Computed values

formula, case, experimental value, theory, remark, result
interface between ScSi and H-terminated diamond (111), -, -, r2SCAN with HSE06 band edges, this method failed its lab check, Schottky barrier Φn 4.42 eV; Schottky barrier Φp 0.88 eV
interface between ZrGa2 and 6H-SiC (0001), -, -, r2SCAN with HSE06 band edges, this method failed its lab check, Schottky barrier Φn 1.11 eV; Schottky barrier Φp 1.80 eV
ZrS2 monolayer/WSi2 (110) interface, -, -, r2SCAN+rVV10 with HSE06 band edges, "this method failed a lab check: a barrier's change between two contacts, against spectra", Schottky barrier Φn 0.378 eV; Schottky barrier Φp 1.608 eV
interface between Zn and GaN (000-1), -, -, r2SCAN with HSE06 band edges, this method failed its lab check, Schottky barrier Φn 1.24 eV; Schottky barrier Φp 1.91 eV
interface between Co2P and β-Ga2O3 (100), -, -, r2SCAN with HSE06 band edges, this method failed its lab check, Schottky barrier Φn 1.43 eV; Schottky barrier Φp 2.76 eV
Hf0.7Ge0.3O2–GaN interface, -, -, r2SCAN with hybrid band edges, a learned potential made the glass; this method failed a lab check: barrier for electrons, electron barrier height 1.861 eV
Fm-3m Pt (100)/I4/mmm SrO2 (001) interface, -, -, r2SCAN+rVV10 with HSE06 band edges, this method failed a lab check: a barrier's change between two metals on one substrate, Schottky barrier Φn 3.02 eV; Schottky barrier Φp 1.69 eV
NiB on AlN(10-10), -, -, r2SCAN with HSE06 band edges, this method failed its lab check, Schottky barrier Φn 2.62 eV; Schottky barrier Φp 2.98 eV
C (110) (diamond type) with a Sr (111) overlayer, -, -, r2SCAN+rVV10 with HSE06 band edges, -, Schottky barrier Φn 3.97 eV
Im-3m W (110)/P2_12_12_1 Ag2GeO3 (011) interface, -, -, r2SCAN+rVV10 with HSE06 band edges, this method failed a lab check: a barrier's change between two metals on one substrate, Schottky barrier Φn -0.05 eV; Schottky barrier Φp 1.29 eV
interface between ScNi2Ga and AlGaAs2 (001), -, -, r2SCAN with HSE06 band edges, this method failed its lab check, Schottky barrier Φn 0.71 eV; Schottky barrier Φp 1.03 eV
interface between RuO2 and c-BN (001), -, -, r2SCAN with HSE06 band edges, this method failed its lab check, Schottky barrier Φn 3.87 eV; Schottky barrier Φp 1.91 eV
P-3m1 TiTe2 (0001)/F-43m GaAs (110) interface, -, -, r2SCAN+rVV10 with HSE06 band edges, this method failed a lab check: a barrier's change between two metals on one substrate, Schottky barrier Φn 0.98 eV; Schottky barrier Φp 0.32 eV
"interface between CoSi2 and Si (100), with interfacial Ca", -, -, r2SCAN with HSE06 band edges, this method failed its lab check, Schottky barrier Φn 0.35 eV; Schottky barrier Φp 0.77 eV
lithium metasilicate-type Li2SiO3 (100) with an In (101) overlayer, -, -, r2SCAN+rVV10 with HSE06 band edges, -, Schottky barrier Φn 3.04 eV
R-3m Bi (0001)/Fm-3m ThO2 (111) interface, -, -, r2SCAN+rVV10 with HSE06 band edges, this method failed a lab check: a barrier's change between two metals on one substrate, Schottky barrier Φn 3.04 eV; Schottky barrier Φp 2.99 eV
interface between NiSb and CdSe (0001), -, -, r2SCAN with HSE06 band edges, this method failed a lab check: a barrier's change between two contacts on one III–V crystal; this method failed a lab check: a barrier's change between two nitrides or other such compounds on Si or Ge, Schottky barrier Φn 0.29 eV; Schottky barrier Φp 1.12 eV
P-6m2 MoP (10-10)/P4_12_12 TeO2 (110) interface, -, -, r2SCAN+rVV10 with HSE06 band edges, this method failed a lab check: a barrier's change between two metals on one substrate, Schottky barrier Φn 2.54 eV; Schottky barrier Φp 1.58 eV
WSe2 monolayer/Pt (111) interface, -, -, r2SCAN+rVV10 with HSE06 band edges, "this method failed a lab check: a barrier's change between two contacts, against spectra", Schottky barrier Φn 1.19 eV; Schottky barrier Φp 0.56 eV
Cmcm V2B3 (010)/P2_13 RuSi (100) interface, -, -, r2SCAN+rVV10 with HSE06 band edges, this method failed a lab check: a barrier's change between two metals on one substrate, Schottky barrier Φn 0.42 eV; Schottky barrier Φp 0.27 eV
interface between NiP and diamond (110), -, -, r2SCAN with HSE06 band edges, this method failed its lab check, Schottky barrier Φn 4.10 eV; Schottky barrier Φp 1.20 eV
BeMgO2–GaN interface, -, -, r2SCAN with hybrid band edges, a learned potential made the glass; this method failed a lab check: barrier for electrons, electron barrier height 2.243 eV
interface between GdB2 and AlN (000-1), -, -, r2SCAN with HSE06 band edges, this method failed its lab check; 4f levels left out, Schottky barrier Φn 2.32 eV; Schottky barrier Φp 3.28 eV
interface between Lu and CdS (10-10), -, -, r2SCAN with HSE06 band edges, this method failed a lab check: a barrier's change between two contacts on one III–V crystal; this method failed a lab check: a barrier's change between two nitrides or other such compounds on Si or Ge, Schottky barrier Φn -0.15 eV; Schottky barrier Φp 2.31 eV
Ga substituting for Ge or Si at the C49-TiSi2(010)/Si0.5Ge0.5(001) interface, 1.62×10¹⁴ cm⁻², -, DFT-HSE06, a nearly equal site gives another shift; an idealized interface; the same calculation in r2SCAN failed its lab check, "Schottky barrier height for electrons, φBn 0.80 eV; p-type Schottky barrier height 0.13 eV"
P4/mmm TiAlN2 (001) [rock salt (100)]/Ia-3 Ho2O3 (110) interface, -, -, r2SCAN+rVV10 with HSE06 band edges, this method failed a lab check: a barrier's change between two metals on one substrate; 4f levels left out, Schottky barrier Φn 0.29 eV; Schottky barrier Φp 5.24 eV
arsenene monolayer/IrO2 (110) interface, -, -, r2SCAN+rVV10 with HSE06 band edges, "the sheet didn't stay whole; this method failed a lab check: a barrier's change between two contacts, against spectra", Schottky barrier Φn 0.603 eV; Schottky barrier Φp 1.502 eV
interface between NiSi2 and 4H-SiC (000-1), -, "NiSi2 on SiC (6H): Schottky barrier for electrons 0.4 eV (300 K, n-type, I-V)", r2SCAN with HSE06 band edges, this method failed its lab check, Schottky barrier Φn 1.27 eV; Schottky barrier Φp 1.87 eV
SiO2 (100) (rutile type) with a Rh (111) overlayer, -, -, r2SCAN+rVV10 with HSE06 band edges, -, Schottky barrier Φn 2.71 eV
interface between Sc3RuC4 and BeTe (110), -, -, r2SCAN with HSE06 band edges, this method failed its lab check, Schottky barrier Φn 1.43 eV; Schottky barrier Φp 0.98 eV
Im-3m Cr (110)/Pm-3m LaAlO3 (110) interface, -, -, r2SCAN+rVV10 with HSE06 band edges, this method failed a lab check: a barrier's change between two metals on one substrate, Schottky barrier Φn 0.90 eV; Schottky barrier Φp 3.97 eV
P4_2/mnm CoGa3 (001)/Pnnm In4Te3 (010) interface, -, -, r2SCAN+rVV10 with HSE06 band edges, this method failed a lab check: a barrier's change between two metals on one substrate, Schottky barrier Φn 0.24 eV; Schottky barrier Φp 0.22 eV